* tetragonal SrTiO3 [I4/mcm], vacancy of O next to a vacancy of Ti, charge -2, on the O site with 2 Ti at 1.96 Å and 4 Sr at 2.67 to 2.85 Å, atom: Sr with 12 O at 2.64 to 3.15 Å, 3.1 Å from the defect: PBEsol ΔSCF on r²SCAN geometries (remark: such values missed their lab check, which had only other elements) ΔBE(Sr 3d) vs. defect-free bulk 0.14 eV